Ti2W2Co2CuPt (Fmmm)
functional: HSEsol
volume: 13 Å³/atom

BaSrAu4 (P6/mmm)
functional: PET-OMat-S (machine-learned potential)
min. optical phonon freq. at Γ (imag. as negative): 37.31 1/cm

InGa5B2Sb8 (R3m), uniaxial strain ∥ [11-20]: -3%
functional: r2SCAN
remark: without LO-TO splitting
ω_max(Γ): 545 1/cm

Cs2Sr2BiAs (P4mm)
functional: PBEsol
shear modulus (VRH average): 7.46 GPa
Hill Young's modulus EH: 19.42 GPa
elastic constant C11: 31.76 GPa
elastic constant C12: 5.15 GPa
elastic constant C13: 11.48 GPa

KGeO3 (P4mm)
functional: SevenNet-0 (machine-learned potential)
volume: 15 Å³/atom

CdHg3Te4 (I-42m), at a pressure of 1 GPa
functional: CHGNet 0.3.0 (machine-learned potential)
remark: without LO-TO splitting
ω_max(Γ): 117 1/cm

GeZr2S3Se3 (P3m1), +1.5% equibiaxial strain in (10-10), other strain components zero
functional: HISS
calculated minimum direct band gap: 1.660 eV

Ba2ZnTe2F2 (P-4m2)
functional: PBEsol
remark: without LO-TO splitting
ω_max(Γ): 255 1/cm

MnIr3 (P4/mmm), +1.5% isotropic strain within the (110) plane
functional: PBEsol+DMFT
remark: not the ground state
largest local d moment surviving at long times in the paramagnet: 1.865 μ_B
max. instantaneous d moment: 2.685 μ_B
quasi-particle mass in units of the bare band mass: 2.620

LaScPt2 (Amm2)
functional: HISS
volume: 22 Å³/atom

Ba6MgZnSe8 (R32)
functional: MACE-MPA-0 (machine-learned potential)
formation energy from the elements: -1.7 eV/atom

ZrTa2Ti3 (P4/mmm)
functional: SevenNet-0 (machine-learned potential)
remark: doubtful: it relaxed to a cell whose proportions differ from the given one's by over 8%
min. optical phonon freq. at Γ (imag. as negative): 48.87 1/cm

SrZrRhAl (F-43m)
functional: PBEsol
remark: without LO-TO splitting
ω_max(Γ): 260 1/cm

Fe4TiSi3 (P4/mmm)
functional: HSE06
calculated minimum direct band gap: 1.125 eV
shear modulus (VRH average): 185.0 GPa
Hill Young's modulus EH: 454.3 GPa
elastic constant C11: 521.1 GPa
elastic constant C12: 167.7 GPa
elastic constant C13: 142.6 GPa

Ga2Al2BP5 (R3m)
functional: LDA
calculated minimum direct band gap: 0.904 eV

Ca2MoSeO8 (I-4)
functional: PBEsol
vt (polycrystal): 3.061 km s⁻¹
Debye temperature derived from elastic moduli: 438.1 K